Mo3 Si1 (Pm-3n, cubic), Cl interstitial defect (Cl_i) / DFT (r2SCAN) (remark: not checked against measurements; a host atom left its site as it relaxed) / formation energy relative to the most stable Cl site in the extreme Mo-rich limit, where a native defect has zero formation energy 4.65 eV / formation energy relative to the most stable Cl site in the extreme Si-rich limit, where a native defect has zero formation energy 4.24 eV / E_f − E_f,min for Cl sites at mid-range chemical potentials 3.75 eV
Co1 Si1 (P213, cubic), Cl substituting for Co in an off-center position / DFT (r2SCAN) (remark: not checked against measurements) / formation energy relative to the most stable Cl site in the extreme Co-rich limit, where a native defect has zero formation energy 3.49 eV / formation energy relative to the most stable Cl site in the extreme Si-rich limit, where a native defect has zero formation energy 0.14 eV / E_f − E_f,min for Cl sites at mid-range chemical potentials 1.81 eV
Al2 Ca1 (Fd-3m, cubic), Cl substituting for Al in an off-center position / RPBE (remark: not checked against measurements) / formation energy relative to the most stable Cl site in the extreme Al-rich limit, where a native defect has zero formation energy 0.68 eV / formation energy relative to the most stable Cl site in the extreme Ca-rich limit, where a native defect has zero formation energy 0.00 eV / E_f − E_f,min for Cl sites at mid-range chemical potentials 0.00 eV
Al3 Ta1 (I4/mmm, tetragonal), Cl interstitial defect (Cl_i), D022 structure / DFT-PBEsol (remark: not checked against measurements; may not be converged with the cell's size) / formation energy relative to the most stable Cl site in the extreme Al-rich limit, where a native defect has zero formation energy 4.76 eV / formation energy relative to the most stable Cl site in the extreme Ta-rich limit, where a native defect has zero formation energy 2.82 eV / E_f − E_f,min for Cl sites at mid-range chemical potentials 3.63 eV
Al3Ti (I4/mmm), Cl on Al's site, the 2b Al site, D022 structure / DFT-PBEsol (remark: not checked against measurements) / formation energy relative to the most stable Cl site in the extreme Al-rich limit, where a native defect has zero formation energy 0.41 eV / formation energy relative to the most stable Cl site in the extreme Ti-rich limit, where a native defect has zero formation energy 0.00 eV / E_f − E_f,min for Cl sites at mid-range chemical potentials 0.00 eV
Al8Mo3 (C2/m), Cl on Al's site, the 4i Al site whose nearest neighbor is Al at 2.68 Å, cell with β = 101° / DFT (r2SCAN) (remark: not checked against measurements; may not be converged with the cell's size) / formation energy relative to the most stable Cl site in the extreme Al-rich limit, where a native defect has zero formation energy 2.57 eV / formation energy relative to the most stable Cl site in the extreme Mo-rich limit, where a native defect has zero formation energy 0.05 eV / E_f − E_f,min for Cl sites at mid-range chemical potentials 0.66 eV
Rh (Fm-3m, cubic), Cl interstitial defect (Cl_i) / DFT (r2SCAN) (remark: not checked against measurements) / site energy of Cl relative to its most favourable site, E_f − E_f,min 2.42 eV
Pt2Si (I4/mmm), Cl on Pt's site / DFT-PBEsol (remark: not checked against measurements) / formation energy relative to the most stable Cl site in the extreme Pt-rich limit, where a native defect has zero formation energy 1.04 eV / formation energy relative to the most stable Cl site in the extreme Si-rich limit, where a native defect has zero formation energy 0.00 eV / E_f − E_f,min for Cl sites at mid-range chemical potentials 0.00 eV
Hf1 Si2 (Cmcm, orthorhombic), Cl substituting for Hf in an off-center position / DFT-PBEsol (remark: not checked against measurements) / formation energy relative to the most stable Cl site in the extreme Hf-rich limit, where a native defect has zero formation energy 3.77 eV / formation energy relative to the most stable Cl site in the extreme Si-rich limit, where a native defect has zero formation energy 0.08 eV / E_f − E_f,min for Cl sites at mid-range chemical potentials 1.92 eV
RhSi (Pnma), interstitial Cl / DFT-PBEsol (remark: not checked against measurements; a host atom left its site as it relaxed; may not be converged with the cell's size; may depend on the cell's size) / formation energy relative to the most stable Cl site in the extreme Rh-rich limit, where a native defect has zero formation energy 4.46 eV / formation energy relative to the most stable Cl site in the extreme Si-rich limit, where a native defect has zero formation energy 3.16 eV / E_f − E_f,min for Cl sites at mid-range chemical potentials 2.95 eV
Ni3Si (Pm-3m), interstitial Cl / DFT-PBEsol (remark: not checked against measurements; a host atom left its site as it relaxed) / formation energy relative to the most stable Cl site in the extreme Ni-rich limit, where a native defect has zero formation energy 4.34 eV / formation energy relative to the most stable Cl site in the extreme Si-rich limit, where a native defect has zero formation energy 3.08 eV / E_f − E_f,min for Cl sites at mid-range chemical potentials 3.43 eV
Al3Hf (I4/mmm), Cl on Al's site, the 4d Al site, D022 structure / DFT-PBEsol (remark: not checked against measurements) / formation energy relative to the most stable Cl site in the extreme Al-rich limit, where a native defect has zero formation energy 1.06 eV / formation energy relative to the most stable Cl site in the extreme Hf-rich limit, where a native defect has zero formation energy 0.59 eV / E_f − E_f,min for Cl sites at mid-range chemical potentials 0.59 eV
Hf2 Si1 (I4/mcm, tetragonal), Si-site Cl (ClSi) / RPBE (remark: not checked against measurements) / formation energy relative to the most stable Cl site in the extreme Hf-rich limit, where a native defect has zero formation energy 0.00 eV / formation energy relative to the most stable Cl site in the extreme Si-rich limit, where a native defect has zero formation energy 1.16 eV / E_f − E_f,min for Cl sites at mid-range chemical potentials 0.00 eV
Ca1 Si1 (Cmcm, orthorhombic), Cl interstitial defect (Cl_i) / DFT-PBEsol (remark: not checked against measurements) / formation energy relative to the most stable Cl site in the extreme Ca-rich limit, where a native defect has zero formation energy 2.21 eV / formation energy relative to the most stable Cl site in the extreme Si-rich limit, where a native defect has zero formation energy 0.39 eV / E_f − E_f,min for Cl sites at mid-range chemical potentials 0.94 eV
ZrSi2 (Cmcm), off-center Cl on Zr's site / DFT-PBEsol (remark: not checked against measurements) / formation energy relative to the most stable Cl site in the extreme Zr-rich limit, where a native defect has zero formation energy 5.26 eV / formation energy relative to the most stable Cl site in the extreme Si-rich limit, where a native defect has zero formation energy 0.00 eV / E_f − E_f,min for Cl sites at mid-range chemical potentials 2.53 eV
Al3Li (#221), chlorine atom occupying an aluminum lattice site / DFT-PBEsol (remark: not checked against measurements; may not be converged with the cell's size) / formation energy relative to the most stable Cl site in the extreme Al-rich limit, where a native defect has zero formation energy 0.00 eV / formation energy relative to the most stable Cl site in the extreme Li-rich limit, where a native defect has zero formation energy 0.00 eV / E_f − E_f,min for Cl sites at mid-range chemical potentials 0.00 eV
Al4Ca (I4/mmm), off-center Cl on Al's site, the 4e Al site / DFT (r2SCAN) (remark: not checked against measurements; a host atom left its site as it relaxed) / formation energy relative to the most stable Cl site in the extreme Al-rich limit, where a native defect has zero formation energy 0.67 eV / formation energy relative to the most stable Cl site in the extreme Ca-rich limit, where a native defect has zero formation energy 0.00 eV / E_f − E_f,min for Cl sites at mid-range chemical potentials 0.00 eV
Ir (#225), chlorine on a lattice site / RPBE (remark: not checked against measurements; may not be converged with the cell's size) / site energy of Cl relative to its most favourable site, E_f − E_f,min 0.00 eV
Co1 Si2 (Fm-3m, cubic), Si-site Cl (ClSi) / RPBE (remark: not checked against measurements) / formation energy relative to the most stable Cl site in the extreme Co-rich limit, where a native defect has zero formation energy 0.00 eV / formation energy relative to the most stable Cl site in the extreme Si-rich limit, where a native defect has zero formation energy 1.10 eV / E_f − E_f,min for Cl sites at mid-range chemical potentials 0.42 eV
Cu (Fm-3m, cubic), substitutional Cl (ClCu) / DFT (r2SCAN) (remark: not checked against measurements) / site energy of Cl relative to its most favourable site, E_f − E_f,min 0.00 eV
Al3V (I4/mmm), off-center Cl on Al's site, the 4d Al site, D022 structure / RPBE (remark: not checked against measurements; it's magnetic in only some functionals) / formation energy relative to the most stable Cl site in the extreme Al-rich limit, where a native defect has zero formation energy 2.28 eV / formation energy relative to the most stable Cl site in the extreme V-rich limit, where a native defect has zero formation energy 0.12 eV / E_f − E_f,min for Cl sites at mid-range chemical potentials 0.89 eV
Al2 Ti1 (Cmmm, orthorhombic), Cl substituting for Al in an off-center position, the 4j Al site, with the a axis shorter than b / RPBE (remark: not checked against measurements) / formation energy relative to the most stable Cl site in the extreme Al-rich limit, where a native defect has zero formation energy 1.58 eV / formation energy relative to the most stable Cl site in the extreme Ti-rich limit, where a native defect has zero formation energy 0.00 eV / E_f − E_f,min for Cl sites at mid-range chemical potentials 0.53 eV
Al5 Mo1 (R-3c, rhombohedral), Cl interstitial defect (Cl_i) / RPBE (remark: not checked against measurements) / formation energy relative to the most stable Cl site in the extreme Al-rich limit, where a native defect has zero formation energy 2.52 eV / formation energy relative to the most stable Cl site in the extreme Mo-rich limit, where a native defect has zero formation energy 2.01 eV / E_f − E_f,min for Cl sites at mid-range chemical potentials 1.76 eV
Al1 Hf1 (Cmcm, orthorhombic), Cl interstitial defect (Cl_i) / DFT-PBEsol (remark: not checked against measurements) / formation energy relative to the most stable Cl site in the extreme Hf-rich limit, where a native defect has zero formation energy 1.27 eV / formation energy relative to the most stable Cl site in the extreme Al-rich limit, where a native defect has zero formation energy 0.11 eV / E_f − E_f,min for Cl sites at mid-range chemical potentials 0.69 eV
Ni5Al3 (Cmmm), Cl on Al's site, the 2b Al site, with the a axis shorter than b / DFT (r2SCAN) (remark: not checked against measurements) / formation energy relative to the most stable Cl site in the extreme Ni-rich limit, where a native defect has zero formation energy 0.05 eV / formation energy relative to the most stable Cl site in the extreme Al-rich limit, where a native defect has zero formation energy 0.29 eV / E_f − E_f,min for Cl sites at mid-range chemical potentials 0.05 eV
Mo5Si3 (I4/mcm), off-center Cl on Mo's site, the 16k Mo site / RPBE (remark: not checked against measurements) / formation energy relative to the most stable Cl site in the extreme Mo-rich limit, where a native defect has zero formation energy 1.00 eV / formation energy relative to the most stable Cl site in the extreme Si-rich limit, where a native defect has zero formation energy 0.03 eV / E_f − E_f,min for Cl sites at mid-range chemical potentials 0.03 eV
Rh2 Si1 (Pnma, orthorhombic), Si-site Cl (ClSi) / DFT-PBEsol (remark: not checked against measurements) / formation energy relative to the most stable Cl site in the extreme Rh-rich limit, where a native defect has zero formation energy 0.00 eV / formation energy relative to the most stable Cl site in the extreme Si-rich limit, where a native defect has zero formation energy 1.95 eV / E_f − E_f,min for Cl sites at mid-range chemical potentials 0.00 eV
Al3 Ni1 (Pnma, orthorhombic), Cl interstitial defect (Cl_i) / RPBE (remark: not checked against measurements; a host atom left its site as it relaxed) / formation energy relative to the most stable Cl site in the extreme Al-rich limit, where a native defect has zero formation energy 1.41 eV / formation energy relative to the most stable Cl site in the extreme Ni-rich limit, where a native defect has zero formation energy 1.34 eV / E_f − E_f,min for Cl sites at mid-range chemical potentials 1.06 eV